Q: What does PBE give for MnCoBi3Sb (Pm) (remark: doubtful: the cell and its end members may not have kept one structure)?
A: The E_mix (ref. MnCoSb4 and MnCoBi4, both P2/m) is 9.402 meV/atom.